Calculated properties

Task: estimate the transition-state theory on r2SCAN+rVV10 result for MoO2Cl2 adsorbed on a full inhibitor layer of dichlorodimethylsilane (bound by SiMe2Cl2 + H* → SiC2H6Cl* + HCl; 2.8 per nm²), less one molecule per cell, on a-SiO₂ (4.1 OH/nm²) (1.45 nm² surface unit cell) (remark: not checked against measurements; one patch of a glass that a learned potential made; the slab has a lower form; with estimated vibrations).
Answer: Arrhenius activation energy of molecular desorption at 400 °C 0.70 eV, log10 of the frequency factor for molecular desorption in s⁻¹ at 400 °C 17.6, log10(k_des/s⁻¹) for molecular desorption at 250 °C 10.9 and log10(k_des/s⁻¹) for molecular desorption at 400 °C 12.4